compound & symmetry & system & theory & result \\
\hline
MgOs2O6 & P4_2/mnm, #136 & - & DFT-r2SCAN & shear modulus 91 GPa \\
NiAs-type NiTe & P63/mmc & - & DFT-r2SCAN & shear modulus 34 GPa; elastic modulus 92 GPa \\
Fe4Rh3Pd & Im-3m & - & DFT-r2SCAN & shear modulus 51.9 GPa; elastic modulus 143 GPa \\
vanadium(V) oxide & P2_1/m, #11 & spin-restricted & r²SCAN+U+rVV10 & shear modulus 29.5 GPa; elastic modulus 74.7 GPa \\
Ni2O(SO4) & I41/amd & - & r²SCAN+U & shear modulus 65 GPa; elastic modulus 168 GPa \\
AlSiO2N & Cc, #9 & - & DFT-r2SCAN & shear modulus 94 GPa; elastic modulus 229 GPa \\
MgPtF5 & P1, #1 & - & DFT-r2SCAN & shear modulus 12 GPa; elastic modulus 29 GPa \\
ErCoGe & P4/nmm, #129 & - & DFT-r2SCAN & shear modulus 57 GPa; elastic modulus 143 GPa \\
CdAlSbSe & Pca2_1, #29 & - & r²SCAN+rVV10 & shear modulus 22 GPa; elastic modulus 58 GPa \\
Fe5GaAl4 & P4/mmm & - & DFT-r2SCAN & shear modulus 80 GPa; elastic modulus 203 GPa \\
Sc3SiS2 & Immm, #71 & - & DFT-r2SCAN & shear modulus 66 GPa; elastic modulus 160 GPa \\
Mn6Fe & I4/mmm & - & DFT-r2SCAN & shear modulus 52 GPa; elastic modulus 129 GPa \\
Nb4Fe5Ge3 & C2/m, #12 & - & DFT-r2SCAN & shear modulus 98 GPa; elastic modulus 248 GPa \\
YCoC & Cmcm & - & DFT-r2SCAN & shear modulus 52 GPa; elastic modulus 137 GPa \\
Sc3ZrIr4BiSb3 & P-43m, #215 & - & DFT-r2SCAN & shear modulus 53 GPa; elastic modulus 141 GPa \\
B24C3O2 & Cm & - & r²SCAN+rVV10 & shear modulus 212 GPa; elastic modulus 492 GPa \\
Re6RhB & P-6m2, #187 & - & DFT-r2SCAN & shear modulus 171 GPa; elastic modulus 446 GPa \\
LiFe2Al & I4/mmm, #139 & - & DFT-r2SCAN & shear modulus 40 GPa; elastic modulus 106 GPa \\
MnPdF4 & R-3, #148 & - & r²SCAN+U+rVV10 & shear modulus 36 GPa; elastic modulus 98 GPa \\
luzonite-type In0.25Ga0.75P & P-43m, #215 & - & DFT-r2SCAN & shear modulus 50 GPa; elastic modulus 124 GPa \\
Tl4Ag2Hg5Te8 & P-1, #2 & - & DFT-PBEsol & shear modulus 10 GPa; elastic modulus 26 GPa \\
Mn3MoN4 & Pmn2_1, #31 & - & DFT-r2SCAN & shear modulus 44 GPa; elastic modulus 118 GPa \\
EuYBiAuO6 & P1, #1 & - & DFT-r2SCAN & shear modulus 44.7 GPa; elastic modulus 119 GPa \\
LiAgTe & I-4c2, #120 & spin-restricted & r²SCAN+rVV10 & shear modulus 13.8 GPa; elastic modulus 37.1 GPa \\
KSiB3 & R-3m, #166 & - & DFT-r2SCAN & shear modulus 88 GPa; elastic modulus 204 GPa \\
CsInPo2 & I4/mcm, #140 & - & r²SCAN+rVV10 & shear modulus 10 GPa; elastic modulus 26 GPa \\
La2Co4Cu5Ag & C2/m, #12 & - & DFT-r2SCAN & shear modulus 37 GPa; elastic modulus 100 GPa \\
MgTi2Se4 & Fd-3m, #227 & - & DFT-r2SCAN & shear modulus 23 GPa; elastic modulus 62 GPa \\
LaTh2Mn3C6 & Amm2, #38 & - & DFT-r2SCAN & shear modulus 89 GPa; elastic modulus 223 GPa \\
Rb2SnO2S & Cmcm, #63 & - & r²SCAN+rVV10 & shear modulus 22 GPa; elastic modulus 54 GPa \\
CuFe2SnC2O4F12 & C2/c & - & r²SCAN+rVV10 & shear modulus 25 GPa; elastic modulus 65 GPa \\
K3DyF6 & P-31m, #162 & - & DFT-r2SCAN & shear modulus 7 GPa; elastic modulus 19 GPa \\